First-principles data

anatase TiO2 (I41/amd) with W on 3.12% of the Ti sites (9.1×10²⁰ cm⁻³), periodic array of neutral dopants, at the undoped r2SCAN lattice, no spin-orbit coupling / r2SCAN (remark: not checked against measurements) / ratio of free-electron concentration to dopant concentration: 2